DFT results

Calculations on the AlGaSb (62.5% Al)–AlSb heterointerface on AlSb(001) with HSE06 + spin-orbit coupling yield an electron barrier from the first layer into the second of 0.0642 eV, a hole barrier from the first layer into the second of 0.193 eV, a calculated first layer's gap of 1.29 eV and a calculated second layer's gap of 1.54 eV.
Calculations on the In$_{0.8125}$Ga$_{0.1875}$As$_{0.8125}$Sb$_{0.1875}$–InAlAs (68.75% In) heterointerface on In$_{0.8125}$Al$_{0.1875}$As(001) with HSE06 + spin-orbit coupling yield an electron barrier from the first layer into the second of 0.354 eV, a hole barrier from the first layer into the second of 0.349 eV, a calculated first layer's gap of 0.192 eV and a calculated second layer's gap of 0.894 eV.
Calculations on the PbTiO$_{3}$–PbHfO$_{3}$ heterointerface on NdScO$_{3}$(001) with a dielectric-dependent hybrid + spin-orbit coupling (remark: this method failed a lab check: barrier for electrons) yield an electron barrier from the first layer into the second of 0.508 eV.
Calculations on the In$_{0.0625}$Al$_{0.9375}$As$_{0.875}$Sb$_{0.125}$–GaAs heterointerface on GaAs(001) with HSE06 + spin-orbit coupling yield an electron barrier from the first layer into the second of -0.0552 eV, a hole barrier from the first layer into the second of -0.221 eV, a calculated first layer's gap of 1.58 eV and a calculated second layer's gap of 1.30 eV.
Calculations on CdSe/Zn0.5625Mg0.4375Te on ZnTe(110) with HSE06 + spin-orbit coupling yield an electron barrier from the first layer into the second of 1.52 eV, a hole barrier from the first layer into the second of -0.585 eV, a calculated first layer's gap of 1.38 eV and a calculated second layer's gap of 2.32 eV.
Calculations on the InP–Al$_{0.125}$Ga$_{0.875}$As$_{0.1875}$Sb$_{0.8125}$ heterointerface on InP(001) with HSE06 + spin-orbit coupling yield an electron barrier from the first layer into the second of 0.487 eV, a hole barrier from the first layer into the second of -1.07 eV, a calculated first layer's gap of 1.38 eV and a calculated second layer's gap of 0.803 eV.
Calculations on the ZnCdS (56.25% Zn)–ZnSe heterointerface on Zn$_{0.5625}$Cd$_{0.4375}$S(001) with HSE06 + spin-orbit coupling yield an electron barrier from the first layer into the second of 0.346 eV, a hole barrier from the first layer into the second of -0.683 eV, a calculated first layer's gap of 2.67 eV and a calculated second layer's gap of 2.33 eV.
With HSE06 + spin-orbit coupling, we obtain for the In$_{0.9375}$Al$_{0.0625}$As$_{0.875}$Sb$_{0.125}$–In$_{0.25}$Al$_{0.5}$Ga$_{0.25}$As$_{0.4375}$Sb$_{0.5625}$ heterointerface on In$_{0.6875}$Ga$_{0.3125}$As(001) an electron barrier from the first layer into the second of 0.911 eV, a hole barrier from the first layer into the second of -0.0349 eV, a calculated first layer's gap of 0.257 eV and a calculated second layer's gap of 1.13 eV.